{"formula": "1st intermediate of aq. In-As cleavage by HF (In(OH)2(H2O)-AsH2, cluster model for InAs)", "case": "4 further explicit waters, etchant at 1 mol/L, a path on which the metal first binds the new group; at this point: with the bond whole and a new group other than water on the metal", "xc": "B3LYP-D4/C-PCM", "In–As_LG distance (LG: leaving group) [Å]": 2.587, "length of the new In-F bond [Å]": 2.581, "new bond–leaving group bond angle [°]": 89}